Computed values

ωB97M-V//ωB97X-D3(BJ) run on gas-phase abstraction reaction between Pt(acac)2 and NH2 producing Pt(CH3C(O)CHC(CH2)O)(acac) plus NH3, acac: acetylacetonate (remark: this method missed its lab check on transition metals' reaction enthalpies) finished: ΔH of reaction at 298 K = -51.7 kJ/mol, Gibbs free energy of reaction at 100 °C and 1 bar = -54.2 kJ/mol, Gibbs free energy of reaction at 200 °C and 1 bar = -55.2 kJ/mol, Gibbs free energy of reaction at 300 °C and 1 bar = -56.3 kJ/mol, Gibbs free energy of reaction at 400 °C and 1 bar = -57.5 kJ/mol